Crystal; Space group; Theory; RPA formation energy per O atom [eV]
Sr4HfO6; R-3c; derived from the RPA on formation and cohesion (on r2SCAN's orbitals); -5.96
Ca3V2O8; #12; derived from the RPA on formation and cohesion (on r2SCAN's orbitals); -4.82
MgSn2O5; #63; derived from the RPA on formation and cohesion (on r2SCAN's orbitals); -3.48
PbAl2O5; Cmcm; derived from the RPA on formation and cohesion (on r2SCAN's orbitals); -3.77
La3GaO6; #36; derived from the RPA on formation and cohesion (on r2SCAN's orbitals); -5.50
Ga2GeO5; #63; derived from the RPA on formation and cohesion (on r2SCAN's orbitals); -3.18
BaTi2O5; #62; derived from the RPA on formation and cohesion (on r2SCAN's orbitals); -5.30
SrB4O7; Pmn21; derived from the RPA on formation and cohesion (on r2SCAN's orbitals); -4.93